Computed values

crystal & space group & system & method & remark & result & experiment \\
\hline
monoclinic NbAlO₄ & C2/m, monoclinic & Sn_Al center, substitution level 1/6 & HSE06 hybrid DFT & - & calculated largest energy gap near the Fermi level 3.901 eV; calculated energy gap between occupied and unoccupied states 1.399 eV; total spin moment per cell 1 μB; largest local magnetic moment (spin contribution) 0.429 μB & - \\
ordered WS₀.₂₅Te₁.₇₅ & Pm, monoclinic & As_Te center (site 6 of 7), substitution level 1/14 & HSE06 hybrid DFT & doubtful & calculated largest energy gap near the Fermi level 0.650 eV; total spin moment per cell 0.000 μB; largest local magnetic moment (spin contribution) 0.000 μB & - \\
WO3 & P-421m & Au substituting for W, 12.5% Au & HSE06 hybrid DFT & doubtful & calculated largest energy gap near the Fermi level 1.430 eV; total spin moment per cell 0.500 μB; largest local magnetic moment (spin contribution) 0.103 μB & undoped WO3 (P21/c): band gap = 2.6 eV \\
ZnGaInO₄ & R3m, rhombohedral & Re_In center, substitution level 1/4 & HSE06 hybrid DFT & doubtful: the moment doesn't fit the electron count, so bands are partly filled on this k-mesh & calculated largest energy gap near the Fermi level 1.896 eV; calculated energy gap between occupied and unoccupied states 0.000 eV; total spin moment per cell 2.251 μB; largest local magnetic moment (spin contribution) 2.106 μB & undoped ZnGaInO4 (R-3m): band gap = 3.5 eV (single crystal) \\